1. N vacancy at the 180° domain wall on (10-10) in wurtzite AlN, IDB* zigzag wall, q = +3, 185 Å² of wall per defect, wall kept planar as it moves: LDA on r2SCAN+rVV10 geometries (remark: not checked against measurements; the path didn't fully converge; uncorrected for its images' field, which can attract the wall) migration barrier for the domain-wall step through the defect, easier direction 3.998 eV, energy barrier for the domain wall to step through the defect in the harder direction 4.968 eV, overall activation energy for the domain wall to cross the defect, easier direction 6.314 eV, highest overall energy barrier for domain-wall motion past the defect in the harder direction 6.324 eV
2. pre-reaction complex of the gas-phase addition MoO<sub>2</sub>Br<sub>2</sub> + N<sub>2</sub>H<sub>4</sub> → MoO(NH<sub>2</sub>NH)(OH)Br<sub>2</sub>, spin multiplicity 1: ωB97M-V//ωB97X-D3(BJ) (remark: not checked against measurements) ΔH(298 K) relative to separated reactants -80.6 kJ mol⁻¹